compound  system  theory  remark  result
clean Si(001)-2×1 at an in-plane strain of +1.5%  reaction C (adatom) + Si (top layer) → C (top layer) + Si (adatom) (incorporation of an adatom), surface cell area 2.44 nm²  r²SCAN+rVV10  a bare dimer is flat rather than buckled in some state; on this stretched face a flat dimer may be lower  mean length of the C atom's bonds to the host (as an adatom) 1.82 Å; mean length of the C atom's bonds to the host (in the top layer) 1.86 Å
clean GaAs(111)A-2×2  neutral C atom on As's site, 1.66 nm² cell  r²SCAN+rVV10  a carrier lies partly on the slab's underside  mean length of the C atom's bonds to the host (in the second atomic layer (a fourfold site)) 2.02 Å; mean length of the C atom's bonds to the host (in the second atomic layer (a threefold site)) 1.95 Å; mean length of the C atom's bonds to the host (in the fourth atomic layer) 2.03 Å; mean length of the C atom's bonds to the host (in the sixth atomic layer) 2.03 Å